First-principles data

Compound & System & Functional & Remark & Segregation energy at the most favorable segregation site, referenced to the lowest-energy bulk Mo site (negative means segregation is favorable) [eV] \\
\hline
C at the Σ19 symmetric tilt GB with boundary plane (116) and tilt axis [1$\bar{1}$0] in bcc Mo & 1.63 solute atoms per nm² & DFT (r2SCAN) & this method missed its lab check & -2.50 \\